First-principles data

[HSE06] diamond (carbon), yttrium substitutional, charge 0, spin 1/2, about Cs symmetry, nucleus: C with 4 C at 1.50 to 1.56 Å, 2.16 Å from the atom with the most spin, mean of 2 alike: principal ¹³C hyperfine value (smallest in size) = 7.05 MHz, principal ¹³C hyperfine value (middle in size) = 7.17 MHz, principal ¹³C hyperfine value (largest in size) = 11.7 MHz, core-polarization part of the isotropic ¹³C hyperfine coupling = -0.75 MHz
[HSE06] zinc-blende carborundum, silicon-site nickel, 3C polytype, charge +1, spin 1/2, about C3v symmetry, nucleus: C with 4 Si at 1.88 to 1.89 Å, 4.72 Å from the atom with the most spin, mean of 3 alike: principal ¹³C hyperfine value (smallest in size) = 6.72 MHz, principal ¹³C hyperfine value (middle in size) = 6.75 MHz, principal ¹³C hyperfine value (largest in size) = 14.7 MHz, core-polarization part of the isotropic ¹³C hyperfine coupling = -2.60 MHz